First-principles data

Si(100) (2×1) reconstructed surface with every dimer atom capped by one H, reaction Si-H* + EtOH → Si-OEt* + H2 (EtOH = ethanol), lateral cell area: 1.18 nm²
functional: ωB97M-V//r2SCAN+rVV10
remark: r2SCAN+rVV10 missed its lab check on barriers
E$_{TS}$ − E$_{IS}$, with the adsorbed state as initial state (IS): 1.62 eV
apparent activation energy relative to the separated reactants: 1.23 eV

α-cristobalite SiO2(101) with 4.9 Si-H per nm², etch step (*O)3SiH + HF(g) + NH3(g) → (*O)2SiHF + *OH + NH3(g) (HF breaking the Si-O back bond, with NH3 as the proton's relay), periodic slab with a lateral area of 1.63 nm²
functional: rev-vdW-DF2//r2SCAN+rVV10
remark: r2SCAN+rVV10 missed its lab check on barriers; a higher saddle may lie on the way; the saddle covers only a later part of the step
E(TS) − E(adsorbed reactants): 0.50 eV
E$_{TS}$ (relative to separated reactants): -0.39 eV